First-principles data

With transition-state theory on optB88-vdW//r2SCAN+rVV10, we obtain for the reaction O-[C3H9Si]* + AlEt3 → O-AlEt2* + [C3H9Si]Et (AlEt3 = triethylaluminium) at a full inhibitor layer of (dimethylamino)trimethylsilane (bound by SiMe3(NMe2) + H* → SiC3H9* + C2H7N; 0.7 per nm²) on SiOCH, modeled as methylated amorphous SiO2 with 2.8 Si-CH3 and 1.4 OH per nm² (A = 1.45 nm², P = 10 Pa) (remark: not checked against measurements; one patch of a glass that a learned potential made; the slab may have a lower form; with estimated vibrations) a log₁₀ of the net reaction rate per surface site (s⁻¹) at 150 °C, side reactions ignored of -13.6, a log₁₀ of the net reaction rate per surface site (s⁻¹) at 250 °C, side reactions ignored of -11.8 and a log₁₀ of the net reaction rate per surface site (s⁻¹) at 350 °C, side reactions ignored of -10.6.